Task: estimate the LAK on r2SCAN geometries result for Be-doped InP (F-43m, 3.1×10²⁰ cm⁻³, 1.56% of In sites substituted) (without spin-orbit coupling, r2SCAN+rVV10 cell size and shape kept as before doping, periodically spaced neutral dopants) (remark: not checked against measurements).
Answer: doped-to-undoped band velocity ratio at the Fermi surface, corrected for supercell band folding 0.98, Fermi-surface spectral weight of the unfolded band 98 %, Be-projected weight of the band at E_F 0.3 % and projected weight of the undoped band on the atom to be replaced, at the Fermi surface 0.4 %

Task: estimate the PBE0-D3(BJ)//ωB97X-D3(BJ) result for the removal of one oxygen atom from an isolated NbOCl2 molecule to leave NbCl2 (remark: not checked against measurements).
Answer: ΔE_diss(0 K) 7.11 eV

Q: What does HSE06 on r2SCAN geometries give for an O atom (bonded to 1 Ga and 2 Zn; 3.80 Å from the defect) at interstitial H (charge -1; as H on metal; nearest metals Ga at 1.6 Å, Zn at 2.4 Å, Zn at 2.4 Å, Zn at 2.8 Å and In at 3.0 Å) in InGaZnO4 (amorphous, low density, 5.24 g/cm³) (remark: such values missed their lab check; a learned potential made the glass; usually not the lowest form at this charge)?
A: The electric quadrupole coupling constant C_Q of the O-17 nucleus is 4.68 MHz.

Task: estimate the transition-state theory with Eckart tunneling on r2SCAN-D4//ωB97X-D3(BJ) result for the gas-phase ligand exchange BCl3 + SiH2I2 → BCl2I + SiH2ClI (remark: not checked against measurements).
Answer: log10 k_HPL at 100 °C (k in cm³/molecule/s) -31.9, log10 k_HPL at 200 °C (k in cm³/molecule/s) -28.3, log10 k_HPL at 300 °C (k in cm³/molecule/s) -25.9 and log10 k_HPL at 400 °C (k in cm³/molecule/s) -24.2